DFT results

1. Mo₃WSe₂Te₆ (Pmm2): GLLB-SC harmonic mean of the directional hole effective masses 0.704 m0
2. TlInPb₂I₆ (Amm2): GGA-PBE harmonic mean of the directional hole effective masses 1.928 m0, highest Γ-point phonon frequency of the simulation cell 96.59 1/cm, E_mix (ref. TlPbI₃ and InPbI₃, both Cmcm) 0.011 meV/atom
3. Hf₃GeSi₂N₈ (Pm): GLLB-SC (remark: doubtful) harmonic mean of the directional hole effective masses 3.773 m0
4. Rb₂Al₂As₂O₇ (Imm2): DFT-LDA (remark: doubtful) harmonic mean of the directional hole effective masses 2.297 m0
5. ordered ZrSe₁.₅S₁.₅ (Pm), 2D sheet, 1 layer: DFT-LDA harmonic mean of the directional hole effective masses 0.227 m0
6. 2H-WSSe (P63mc), sheet, 2 layers: DFT-LDA harmonic mean of the directional hole effective masses 1.018 m0
7. Zn2SnGeN4 (Pc): PBE+D3(BJ) harmonic mean of the directional hole effective masses 0.316 m0
8. YCl3 (C2/m), sheet, 2 layers: PBE+D3(BJ) (remark: doubtful) harmonic mean of the directional hole effective masses 2.903 m0
9. In₂Ga₄As₃P₃ (Cm): rSCAN harmonic mean of the directional hole effective masses 0.155 m0
10. HfZrS4 (P2/m), sheet, 1 layer: GLLB-SC harmonic mean of the directional hole effective masses 0.305 m0
11. In₃GaSe₂S₂ (P3m1): PBE+D3(BJ) harmonic mean of the directional hole effective masses 0.197 m0, E_mix (ref. In₂SeS and Ga₂SeS, both P6̄m2) 23.40 meV/atom
12. ordered Mg₀.₄Zn₀.₆O (Cm): PBE+D3(BJ) (remark: doubtful: the cell isn't fully relaxed) harmonic mean of the directional hole effective masses 0.699 m0